* tetragonal LaSc2Ga2 (No. 139): PET-OMAD-S (machine-learned potential) (remark: without LO-TO splitting) top optical phonon 209 cm-1
* Ba2Ca2SbBiS (I4mm): SevenNet-0 (machine-learned potential) (remark: without LO-TO splitting) top optical phonon 337 cm-1
* LaPdGaAl2 (Imm2): PET-MAD-S 1.6 (machine-learned potential) (remark: without LO-TO splitting) top optical phonon 308 cm-1
* Mo3MnAl2C2 (P3m1): DFT (PBEsol) (remark: without LO-TO splitting) top optical phonon 683 cm-1
* orthorhombic Ta6Cr5Mn (No. 71): DFT (PBEsol) (remark: without LO-TO splitting) top optical phonon 292 cm-1
* orthorhombic Sc2ZrN3 (No. 71): DFT (PBEsol) (remark: without LO-TO splitting) top optical phonon 556 cm-1
* orthorhombic TiCo3Al2 (No. 65): DFT (PBEsol) (remark: without LO-TO splitting) top optical phonon 403 cm-1
* Al5PSb4 (R3m): DFT (PBEsol) (remark: without LO-TO splitting) top optical phonon 415 cm-1
* tetragonal MnFe2PtNi2 (No. 99): PET-OMat-S (machine-learned potential) (remark: not the ground state; without LO-TO splitting) top optical phonon 260 cm-1
* SrFeCoSi2 (I-4m2): PET-OMat-S (machine-learned potential) (remark: without LO-TO splitting) top optical phonon 405 cm-1
* RbKSb2S4 (C2): DFT (PBEsol) (remark: without LO-TO splitting) top optical phonon 327 cm-1
* hexagonal La3RhPt2Sn3 (No. 189): PET-MAD-S 1.6 (machine-learned potential) (remark: without LO-TO splitting) top optical phonon 183 cm-1
* monoclinic Mg2Sc2MnS6 (No. 12): PET-OMat-S (machine-learned potential) (remark: without LO-TO splitting) top optical phonon 322 cm-1
* rhombohedral V7W6 (No. 166): PET-OMat-S (machine-learned potential) (remark: without LO-TO splitting) top optical phonon 409 cm-1
* orthorhombic Y2BiSbO8 (No. 65): DFT (PBEsol) (remark: without LO-TO splitting) top optical phonon 702 cm-1
* tetragonal LaPtPdGa2 (No. 129): PET-OMat-S (machine-learned potential) (remark: without LO-TO splitting) top optical phonon 211 cm-1